According to DFT-r2SCAN, the (11-24) face of CaCuSb (#194) has a surface energy of 0.79 J/m2.
According to DFT-r2SCAN, the (10-11) face of ω-hafnium has a surface energy of 2.01 J/m2.
According to r²SCAN+rVV10, the (110) surface of MgSnAsP (I212121) has a surface energy of 0.84 J/m2.
At the DFT-r2SCAN level, the (10-10) surface of CaP (P-62m) shows a surface energy of 1.06 J/m2.
According to DFT-r2SCAN, the (211) surface of Nb4CrSi3 (I4/mcm) has a surface energy of 2.45 J/m2.
At the DFT-r2SCAN level, the (201) face of CaPdGa (#62) shows a surface energy of 0.97 J/m2.
At the DFT-r2SCAN level, the (116) face of MgPt7Ge2 (#139) shows a surface energy of 1.43 J/m2.
According to DFT-r2SCAN, the (10-13) face of CaHgSn (#186) has a surface energy of 0.74 J/m2.